{"compound": "cubic Dy3PbB", "space_group": "#221", "system": "(210) surface", "method": "GGA-PBEsol", "surface energy [J/m2]": 1.44}
{"compound": "cubic RhPdAl2", "space_group": "#225", "system": "(331) surface", "method": "r²SCAN", "surface energy [J/m2]": 1.58}
{"compound": "rhombohedral MgNi3O7", "space_group": "#148", "system": "(0001) surface, spin-paired calculation", "method": "r²SCAN", "surface energy [J/m2]": 0.38}
{"compound": "orthorhombic KBiF4", "space_group": "#62", "system": "(111) surface", "method": "r²SCAN", "surface energy [J/m2]": 0.39}